Computed values

Li2FeF5 (space group Cmcm) / r²SCAN+U shifted to the HSE06 gap / refractive index n along [100] at λ = 589 nm 1.45 / index of refraction along b at a wavelength of 589 nm 1.46 / n (E ∥ c, λ = 589 nm) 1.49
As$_{2}$BaCaPd$_{2}$ (space group No. 164) / DFT-r2SCAN / electron occupation of the 5p subshell per barium atom 6.0 / occupied Ba 5p band centre relative to E$_{F}$ -13.22 eV / electron occupation of the 4d subshell per palladium atom 9.4 / occupied Pd 4d band centre relative to E$_{F}$ -2.80 eV / electron occupation of the 4s subshell per arsenic atom 1.7 / occupied As 4s band centre relative to E$_{F}$ -10.67 eV
LaMgPt4Ga2 (space group R-3m) / DFT-r2SCAN / electric field gradient V$_{zz}$ at La -10.4 ×10²¹ V/m² / EFG asymmetry (La) 0.00 / unsigned quadrupole coupling constant (QCC) of La 51.8 MHz / highest nuclear quadrupole resonance frequency of lanthanum 11.1 MHz / electric field gradient V$_{zz}$ at Mg 0.20 ×10²¹ V/m² / EFG asymmetry (Mg) 0.00
Cs2Ag2ZrTe4 (space group C222) / r²SCAN+rVV10 shifted to the HSE06 gap / refractive index n along [100] at λ = 589 nm 2.83 / index of refraction along b at a wavelength of 589 nm 2.78 / n (E ∥ c, λ = 589 nm) 2.80
Cl$_{6}$Cs$_{2}$HgSn (space group No. 225) / r²SCAN+SOC / valence-band spin splitting Δ$_{v}$ 0.00 meV / spin-splitting coefficient α$_{VB}$ 0.00 eV Å / conduction band spin-splitting energy 0.00 meV / spin-splitting strength α in the conduction band 0.00 eV Å
Nb3Co3C (space group Fd-3m) / DFT-r2SCAN / minimum Nb–C interatomic distance 2.15 Å / nearest-neighbour spacing d(Co–Co) 2.42 Å
C$_{13}$H$_{11}$BrN$_{2}$O (space group No. 2) / r²SCAN+SOC / valence-band spin splitting Δ$_{v}$ 0.00 meV / spin-splitting coefficient α$_{VB}$ 0.00 eV Å / conduction band spin-splitting energy 0.00 meV / spin-splitting strength α in the conduction band 0.00 eV Å
AgRh$_{2}$Zr (space group No. 123) / DFT-r2SCAN / CIELAB lightness L* 81 / CIELAB red-green coordinate a* -1 / CIELAB b* -4 / C*$_{ab}$ 4
GaS$_{4}$Tl$_{5}$ (space group No. 59) / r²SCAN+rVV10 / mean atomic volume 28.9 Å^3/atom
VFePd14 (space group P4/mmm) / DFT-r2SCAN / Bader partial charge averaged over V sites 1.31 e / Bader partial charge averaged over Fe sites 0.88 e / Bader partial charge averaged over Pd sites -0.16 e
N$_{6}$OP$_{4}$ (space group No. 7) / DFT-r2SCAN / hole effective mass along [001] 3.3 mₑ / effective hole mass parallel to b 3.6 mₑ
Ag$_{2}$Ba$_{6}$Ir (space group No. 14) / DFT-r2SCAN / shear modulus μ 5.9 GPa / Young's modulus (Y) 15.6 GPa / Poisson coefficient 0.32 / calculated density 5.04 g/cm^3 / bulk modulus 13.8 GPa / A$_{U}$ 1.0
GeHf$_{2}$P (space group No. 194) / DFT-r2SCAN / mean atomic volume 19.1 Å^3/atom
KPSn (space group No. 160) / r²SCAN+rVV10 / m$_{n}$* parallel to the (001) plane 0.29 mₑ / electron mass parallel to the c-axis 0.62 mₑ
Cl$_{6}$KLiSe (space group No. 149) / r²SCAN+rVV10 / unsigned quadrupole coupling constant (QCC) of Li 0.012 MHz / highest nuclear quadrupole resonance frequency of lithium 0.006 MHz / electric field gradient V$_{zz}$ at Se -0.031 ×10²¹ V/m² / EFG asymmetry (Se) 0.00 / electric field gradient V$_{zz}$ at Cl 21.7 ×10²¹ V/m² / EFG asymmetry (Cl) 0.13
AgBF$_{6}$Rb$_{2}$ (space group No. 1) / DFT-r2SCAN / electric field gradient V$_{zz}$ at Ag -17.2 ×10²¹ V/m² / EFG asymmetry (Ag) 0.08 / electric field gradient V$_{zz}$ at B 0.118 ×10²¹ V/m² / EFG asymmetry (B) 0.31 / unsigned quadrupole coupling constant (QCC) of B 0.116 MHz / highest nuclear quadrupole resonance frequency of boron 0.059 MHz
La$_{4}$MnSn$_{8}$ (space group No. 25), recoil-free γ-ray resonance absorption by tin-119 / DFT-r2SCAN / average Mössbauer isomer shift (IS) referenced to CaSnO$_{3}$ or SnO$_{2}$ 2.15 mm/s
C$_{17}$H$_{14}$N$_{2}$O$_{2}$ (space group No. 2) / r²SCAN+rVV10 shifted to the HSE06 gap / refractive index for 589 nm light polarised at an angle of 48° to the b-axis 1.71 / refractive index n for 589 nm light polarised at 9° to the c axis 1.87 / n (λ = 589 nm, E at 31° to a) 2.02
CdNa$_{2}$Sn (space group No. 194) / DFT-r2SCAN / plasma frequency 0.86 eV / Fermi-surface rms average of v$_{F}$ 3.41 ×10⁵ m/s / λ × ρ$_{0}$ 258 ×10⁻¹⁶ Ω m² / minimum plasma energy ħω_p 0.52 eV / maximum Drude plasma frequency 0.98 eV / ρλ along the most favorable axis 193 ×10⁻¹⁶ Ω m²
ordered Ta$_{0.5}$Nb$_{0.5}$O$_{2}$ (space group No. 12) / DFT-r2SCAN / shear modulus μ 63.8 GPa / Young's modulus (Y) 172 GPa / Poisson coefficient 0.35 / calculated density 6.90 g/cm^3 / bulk modulus 186 GPa / A$_{U}$ 0.79
Cl$_{8}$CuLi$_{2}$Pu (space group No. 2) / DFT-HSE06 / computed energy gap 2.34 eV
NaNdO$_{8}$S$_{2}$ (space group No. 2) / DFT-r2SCAN (remark: 4f levels left out) / hydrostatic pressure coefficient of the energy gap 53.4 meV/GPa / computed volume deformation potential of the band gap a$_{V}$ -3.35 eV / computed logarithmic volume derivative of the minimum direct bandgap -3.87 eV / bulk modulus 62.8 GPa
Ir$_{2}$RhZn$_{8}$ (space group No. 71) / DFT-r2SCAN / nearest-neighbour spacing d(Zn–Zn) 2.52 Å / minimum Ir–Zn interatomic distance 2.58 Å / minimum Rh–Zn interatomic distance 2.59 Å
BiIn$_{2}$LaSe$_{4}$ (space group No. 10) / r²SCAN+rVV10 shifted to the HSE06 gap / n (E ∥ c, λ = 589 nm) 4.63 / n(589 nm) for E ⊥ bc 4.69 / index of refraction along b at a wavelength of 589 nm 4.82
F$_{6}$KV (space group No. 148) / r²SCAN shifted to the HSE06 gap / direct absorption onset at α = 1 μm⁻¹ 5.11 eV / computed absorption onset relative to the band gap 0.10 eV / direct absorption onset at α = 10 μm⁻¹ 5.33 eV / linear absorption coefficient (direct transitions, 589 nm) 0.00 per μm / theoretical maximum power conversion efficiency of a 0.5 μm thick solar cell from direct absorption 0.0 %
Pd$_{8}$SiTe$_{2}$ (space group No. 12) / DFT-r2SCAN / formation enthalpy -0.37 eV/atom
Cl$_{4}$Cu$_{2}$FrLi (space group No. 23) / DFT-r2SCAN / r2SCAN gap without SOC 2.78 eV
Fr$_{2}$MnTe$_{2}$ (space group No. 72) / r²SCAN+rVV10 shifted to the HSE06 gap / long-wavelength refractive index 2.19 / electronic dielectric constant 4.78 / index of refraction at 589 nm 2.36 / long-wavelength birefringence 0.121 / Δn at 589 nm 0.173 / constringence 8.1
Br$_{6}$EuNa$_{3}$ (space group No. 146) / r²SCAN+rVV10 shifted to the HSE06 gap / refractive index perpendicular to the c axis at 589 nm 1.67 / n (E ∥ c, λ = 589 nm) 1.40
Ni3PtZn4 (space group Pmmm) / DFT-r2SCAN / unscreened free-electron (Drude) plasma energy 6.25 eV / smallest eigenvalue of the unscreened plasma frequency tensor 5.36 eV / position of the lowest plasmon resonance 12.47 eV / localized surface plasmon resonance quality factor −ε$_{1}$/ε$_{2}$ at 633 nm 0.42 / solar absorptance of an opaque sample 36 % / visible light transmission (VLT) through a 10 nm film 31 %
As$_{3}$TeY$_{4}$ (space group No. 47) / r²SCAN+rVV10 / minimum Y–As interatomic distance 2.82 Å / minimum Y–Te interatomic distance 2.95 Å
BiIn$_{2}$ (space group No. 71) / r²SCAN+rVV10 / minimum In–Bi interatomic distance 3.12 Å